Calculations on NaSn3 [#221] ([001] axis strained uniaxially by +2.4%) with DFT-LDA yield a density of states within about 0.2 eV of the Fermi level of 0.415 states/eV per atom and a uniaxial stress, positive in tension of 0.566 GPa.